Computed values

bixbyite In2O3 [Ia-3], Pd on In's site, charge 0, spin 1/2, on the In site with 6 O at a mean 2.18 Å, about Ci symmetry, nucleus: In with 6 O at 2.14 to 2.24 Å, 3.35 Å from the atom with the most spin, mean of 2 alike, the higher in axial coupling's size of 2 such by HSE (remark: rough, as it's sensitive to the k-mesh; the isotropic part lacks core polarization) → A<sub>iso</sub>(¹¹⁵In) -31.9 MHz, anisotropic ¹¹⁵In hyperfine interaction constant b (A∥ = a + 2b) 1.02 MHz
IGZO [P2/m], complex of a vacant In site and a Hf-on-In substitution (Va<sub>In</sub>–Hf<sub>In</sub>), Ga and Zn ordered in rows, charge -1, spin 1/2, on the In site with 6 O at a mean 2.19 Å and the In site with 6 O at a mean 2.19 Å, about C1 symmetry, nucleus: In with 6 O at 2.11 to 2.26 Å, 3.99 Å from the atom with the most spin by PBEsol on HSE06 geometries (remark: the isotropic part lacks core polarization) → A<sub>iso</sub>(¹¹⁵In) -13.1 MHz, anisotropic ¹¹⁵In hyperfine interaction constant b (A∥ = a + 2b) 0.12 MHz
zinc-blende indium phosphide, Ga-on-P substitution (Ga<sub>P</sub>), charge 0, spin 1, about C3v symmetry, nucleus: In with 3 P at 2.54 to 2.57 Å and 1 Ga at 2.69 Å, 2.69 Å from the atom with the most spin, mean of 3 alike by DD-PBE0 on HSE06 geometries (remark: the ground state is unsure; the isotropic part lacks core polarization) → A<sub>iso</sub>(¹¹⁵In) 266 MHz, anisotropic ¹¹⁵In hyperfine interaction constant b (A∥ = a + 2b) 42.9 MHz